At the r2SCAN level, Hf6WSb2 (space group P-62m) shows a density of 12.89 g/cm³, an energy above competing phases of 83 meV/atom, a cohesive energy of 6.02 eV/atom and a states at Fermi level of 0.61 per eV per atom.